Simulation summary

r2SCAN+rVV10 gives CuMn2Te4 (Fd-3m) a volume of 25 Å³/atom.
r²SCAN predicts that Sr2YGaS5 (Cmc21) has a volume of 24 Å³/atom.
r²SCAN gives CuTa2 (No. 139) a volume of 16 Å³/atom.
r2SCAN+U gives MnMgBi2O6 (No. 14) a volume of 12 Å³/atom.
r²SCAN predicts that La2Ni3ZnGe4 (P-4m2) has a volume of 18 Å³/atom.
r²SCAN predicts that GeRuS (Pmn21) has a volume of 16 Å³/atom.
r2SCAN+rVV10 gives CdCN3H6I3 (No. 9) a volume of 19 Å³/atom.
r2SCAN+rVV10 predicts that C12H11N3O7 (No. 2) has a volume of 10 Å³/atom.
r²SCAN gives HfCrCuS4 (No. 8) a volume of 20 Å³/atom.
r²SCAN predicts that AgGaSn (Imm2) has a volume of 22 Å³/atom.
r²SCAN gives Ga7Hf (No. 225) a volume of 17 Å³/atom.
r²SCAN gives PtPdMg6 (No. 166) a volume of 18 Å³/atom.